| formula | case | method | remark | isotropic HFCC (183W) of the atom with the largest spin population, charge state +2 [MHz] |
|---|---|---|---|---|
| substitutional W on an Zn site with added H near the amorphous HfO2/amorphous InGaZn4O7 interface | 0.3 Å into the amorphous HfO2 from interface 1 | HSE06 | one site in one model; this method missed its lab check | -131.7 |